Simulation summary

1. bowieite (rhodium(III) sulfide): r²SCAN average QTAIM atomic volume of Rh 14.0 Å^3, average QTAIM atomic volume of S 16.9 Å^3
2. Hf2InN (space group R3m, no. 160): r²SCAN absorption cross section per unit volume of a small sphere in water from 400 to 700 nm 14 μm²/μm³, absorption cross section per unit volume of a small sphere in water from 700 to 1350 nm 5.0 μm²/μm³
3. CGa2NNb4 (space group P-3m1, no. 164): r²SCAN average QTAIM atomic volume of Nb 13.9 Å^3, average QTAIM atomic volume of Ga 18.2 Å^3, average QTAIM atomic volume of C 10.6 Å^3, average QTAIM atomic volume of N 10.3 Å^3
4. H3KS (space group Pmc21, no. 26): r2SCAN+rVV10 electric field gradient Vzz at K 3.85 ×10²¹ V/m², K-site field-gradient asymmetry parameter 0.26, size of the K NMR quadrupolar coupling CQ 5.61 MHz, maximum potassium nuclear quadrupole resonance (NQR) frequency 2.84 MHz, electric field gradient Vzz at S 17.4 ×10²¹ V/m², S-site field-gradient asymmetry parameter 0.04